First-principles data

ZnHfO3 [R3c] by GGA-PBEsol (remark: doubtful) -> c lattice constant 14.31 Å